Calculated properties

According to HSE06 hybrid DFT, a substitutional Cd impurity at the Ge site in rutile GeO$_2$ (P4$_2$/mnm, no. 136) (charge 0, spin 1, about D2h symmetry, nucleus: O with 3 Ge at 1.88 to 1.89 Å, 4.36 Å from the atom with the most spin, mean of 2 alike) has an isotropic hyperfine parameter a for ¹⁷O of -4.00 MHz, a ¹⁷O dipolar hyperfine coupling T (A∥ = a$_{iso}$ + 2T) of -3.67 MHz, an electric quadrupole interaction constant eQV_zz/h of O-17 of 8.15 MHz, an EFG asymmetry parameter η of 0.15, a spin-up minus spin-down electron count in the atom's Voronoi cell of 0.039 electrons and an integrated s spin density inside the atomic PAW sphere of 0.001 electrons.
At the PBEsol on HSE06 geometries level, a substitutional N impurity at the O site paired with a substitutional Ga impurity at the In site in bixbyite In$_2$O$_3$ (charge 0, spin 1/2, on the In site with 6 O at a mean 2.19 Å, about C1 symmetry, nucleus: O with 3 In at 2.10 to 2.20 Å and 1 Ga at 2.25 Å, 2.69 Å from the atom with the most spin) shows an isotropic hyperfine parameter a for ¹⁷O of -19.1 MHz, a ¹⁷O dipolar hyperfine coupling T (A∥ = a$_{iso}$ + 2T) of -15.5 MHz, an electric quadrupole interaction constant eQV_zz/h of O-17 of -2.66 MHz and a spin-up minus spin-down electron count in the atom's Voronoi cell of 0.094 electrons.
At the r²SCAN on HSE06 geometries level, a substitutional Pd impurity at the Zn site in wurtzite ZnO (charge 0, spin 1, about Cs symmetry, nucleus: O with 3 Zn at 1.93 to 1.97 Å and 1 Pd at 2.13 Å, 2.13 Å from the atom with the most spin, mean of 2 alike) (remark: in a test radical the isotropic part was over 25% off the all-electron value) shows an isotropic hyperfine parameter a for ¹⁷O of -14.7 MHz and a ¹⁷O dipolar hyperfine coupling T (A∥ = a$_{iso}$ + 2T) of -6.93 MHz.
At the PBEsol on HSE06 geometries level, a substitutional Y impurity at the Ti site paired with a substitutional F impurity at the O site in anatase TiO$_2$ (charge +1, spin 1/2, about C2v symmetry, nucleus: O with 3 Ti at 1.92 to 1.99 Å, 2.69 Å from the atom with the most spin, mean of 4 alike) (remark: a lower, rearranged state exists) shows an isotropic hyperfine parameter a for ¹⁷O of -7.63 MHz, a ¹⁷O dipolar hyperfine coupling T (A∥ = a$_{iso}$ + 2T) of -10.0 MHz and a spin-up minus spin-down electron count in the atom's Voronoi cell of 0.063 electrons.
According to PBEsol on HSE06 geometries, a vacant O site paired with a substitutional Si impurity at the Hf site in ferroelectric orthorhombic HfO$_2$ (charge -3, spin 1/2, on the O site with 3 Hf at a mean 2.10 Å, about C1 symmetry, nucleus: O with 3 Hf at 2.04 to 2.10 Å, 2.89 Å from the atom with the most spin) (remark: the electron may be partly the host's own) has an isotropic hyperfine parameter a for ¹⁷O of -5.85 MHz, a ¹⁷O dipolar hyperfine coupling T (A∥ = a$_{iso}$ + 2T) of -3.46 MHz, an electric quadrupole interaction constant eQV_zz/h of O-17 of 1.65 MHz and a spin-up minus spin-down electron count in the atom's Voronoi cell of 0.037 electrons.
At the r²SCAN on HSE06 geometries level, a substitutional W impurity at the Zr site in monoclinic ZrO$_2$ (P2$_1$/c, no. 14) (charge +1, spin 1/2, about C1 symmetry, nucleus: O with 1 W at 2.09 Å and 3 Zr at 2.20 to 2.32 Å, 2.09 Å from the atom with the most spin) (remark: in a test radical the isotropic part was over 25% off the all-electron value) shows an isotropic hyperfine parameter a for ¹⁷O of -4.48 MHz and a ¹⁷O dipolar hyperfine coupling T (A∥ = a$_{iso}$ + 2T) of -5.69 MHz.
At the HSE06 hybrid DFT level, a substitutional Zn impurity at the Al site paired with a substitutional Mg impurity at the Al site in α-Al$_2$O$_3$ (charge -1, spin 1/2, about C1 symmetry, nucleus: O with 3 Al at 1.82 to 1.96 Å and 1 Mg at 2.09 Å, 2.73 Å from the atom with the most spin) (remark: HSE06, which gave the structure, may spread the hole too far) shows an isotropic hyperfine parameter a for ¹⁷O of -7.37 MHz, a ¹⁷O dipolar hyperfine coupling T (A∥ = a$_{iso}$ + 2T) of -9.89 MHz, a spin-up minus spin-down electron count in the atom's Voronoi cell of 0.056 electrons, an integrated s spin density inside the atomic PAW sphere of 0.001 electrons and an atomic p spin population ρ$_p$ (PAW sphere) of 0.050 electrons.
At the HSE06 hybrid DFT level, a substitutional S impurity at the O site in ordered Hf$_{0.5}$Zr$_{0.5}$O$_2$ (Pc, no. 7) (polar orthorhombic phase, Hf and Zr in alternate (001) planes, charge -1, spin 1/2, on the O site with 1 Hf and 2 Zr at a mean 2.11 Å, about C1 symmetry, nucleus: O with 2 Zr at 2.01 to 2.28 Å and 1 Hf at 2.07 Å, 2.28 Å from the atom with the most spin) shows an isotropic hyperfine parameter a for ¹⁷O of -4.69 MHz, a ¹⁷O dipolar hyperfine coupling T (A∥ = a$_{iso}$ + 2T) of -2.24 MHz, an electric quadrupole interaction constant eQV_zz/h of O-17 of 2.23 MHz, an EFG asymmetry parameter η of 0.30, a spin-up minus spin-down electron count in the atom's Voronoi cell of 0.049 electrons and an atomic p spin population ρ$_p$ (PAW sphere) of 0.003 electrons.
At the r²SCAN on HSE06 geometries level, a substitutional Co impurity at the Hf site in hafnon (HfSiO$_4$) (charge -2, spin 3/2, about Cs symmetry, nucleus: O with 1 Si at 1.60 Å and 1 Hf at 2.04 Å, 2.39 Å from the atom with the most spin) (remark: in a test radical the isotropic part was over 25% off the all-electron value) shows an isotropic hyperfine parameter a for ¹⁷O of -7.96 MHz and a ¹⁷O dipolar hyperfine coupling T (A∥ = a$_{iso}$ + 2T) of -2.20 MHz.
At the r²SCAN on HSE06 geometries level, a substitutional Sc impurity at the Y site in cubic Y$_2$O$_3$ (Ia$\bar{3}$, no. 206) (charge +1, spin 1/2, on the Y site with 6 O at a mean 2.28 Å, about C1 symmetry, nucleus: O with 4 Y at 2.22 to 2.40 Å, 2.88 Å from the atom with the most spin) (remark: in a test radical the isotropic part was over 25% off the all-electron value) shows an isotropic hyperfine parameter a for ¹⁷O of -18.4 MHz and a ¹⁷O dipolar hyperfine coupling T (A∥ = a$_{iso}$ + 2T) of -19.2 MHz.
According to PBEsol on HSE06 geometries, a substitutional Ge impurity at the Ga site paired with a substitutional Fe impurity at the Ga site in beta-Ga$_2$O$_3$ (C2/m, no. 12) (charge 0, spin 2, on the Ga site with 4 O at a mean 1.84 Å and the Ga site with 6 O at a mean 2.00 Å, about C1 symmetry, nucleus: O with 1 Ge at 1.73 Å, 1 Ga at 1.97 Å and 1 Fe at 2.13 Å, 2.13 Å from the atom with the most spin) has an isotropic hyperfine parameter a for ¹⁷O of -13.2 MHz, a ¹⁷O dipolar hyperfine coupling T (A∥ = a$_{iso}$ + 2T) of -1.86 MHz, an electric quadrupole interaction constant eQV_zz/h of O-17 of -6.09 MHz and a spin-up minus spin-down electron count in the atom's Voronoi cell of 0.057 electrons.
At the PBEsol on HSE06 geometries level, a substitutional Zr impurity at the Si site paired with a substitutional As impurity at the Si site in alpha-quartz SiO$_2$ (P3$_2$21, no. 154) (charge 0, spin 1/2, about C1 symmetry, nucleus: O with 1 Si at 1.63 Å and 1 As at 1.75 Å, 1.75 Å from the atom with the most spin) (remark: this charge is never the stable one) shows an isotropic hyperfine parameter a for ¹⁷O of -40.4 MHz, a ¹⁷O dipolar hyperfine coupling T (A∥ = a$_{iso}$ + 2T) of -9.95 MHz, an electric quadrupole interaction constant eQV_zz/h of O-17 of -6.96 MHz and a spin-up minus spin-down electron count in the atom's Voronoi cell of 0.059 electrons.
According to DD-PBE0 on HSE06 geometries, a vacant Zr site paired with a substitutional F impurity at the O site in zircon-type ZrSiO$_4$ (charge 0, spin 1/2, about C1 symmetry, nucleus: O with 1 Si at 1.61 Å and 2 Zr at 2.14 to 2.28 Å, 2.71 Å from the atom with the most spin) (remark: this charge is never the stable one) has an isotropic hyperfine parameter a for ¹⁷O of -1.08 MHz, a ¹⁷O dipolar hyperfine coupling T (A∥ = a$_{iso}$ + 2T) of -4.14 MHz and a spin-up minus spin-down electron count in the atom's Voronoi cell of 0.020 electrons.
At the DD-PBE0 on HSE06 geometries level, Cd on Ti's site in tetragonal SrTiO3 (I4/mcm) (charge -1, spin 1/2, about C1 symmetry, nucleus: O with 1 Ti at 1.91 Å, 1 Cd at 2.22 Å and 2 Sr at 2.45 to 2.51 Å, 2.24 Å from the atom with the most spin) (remark: this charge is never the stable one; some of the distortion may be the host's own) shows an isotropic hyperfine parameter a for ¹⁷O of -36.6 MHz, a ¹⁷O dipolar hyperfine coupling T (A∥ = a$_{iso}$ + 2T) of -66.3 MHz, an electric quadrupole interaction constant eQV_zz/h of O-17 of -8.38 MHz and a spin-up minus spin-down electron count in the atom's Voronoi cell of 0.411 electrons.
According to r²SCAN on HSE06 geometries, Cd on Sn's site in rutile SnO2 (P42/mnm) (charge +1, spin 3/2, about C1 symmetry, nucleus: O with 2 Sn at 2.02 to 2.06 Å and 1 Cd at 2.14 Å, 2.76 Å from the atom with the most spin) (remark: in a test radical the isotropic part was over 25% off the all-electron value) has an isotropic hyperfine parameter a for ¹⁷O of -15.2 MHz and a ¹⁷O dipolar hyperfine coupling T (A∥ = a$_{iso}$ + 2T) of -11.2 MHz.
At the DD-PBE0 on HSE06 geometries level, a substitutional Sc impurity at the Mg site paired with a substitutional B impurity at the Mg site in MgO (Fm$\bar{3}$m, no. 225) (charge -1, spin 1/2, about Cs symmetry, nucleus: O with 1 B at 1.37 Å and 5 Mg at 2.05 to 2.41 Å, 1.37 Å from the atom with the most spin) shows an isotropic hyperfine parameter a for ¹⁷O of -9.78 MHz, a ¹⁷O dipolar hyperfine coupling T (A∥ = a$_{iso}$ + 2T) of -13.5 MHz, an electric quadrupole interaction constant eQV_zz/h of O-17 of 2.96 MHz and a spin-up minus spin-down electron count in the atom's Voronoi cell of 0.069 electrons.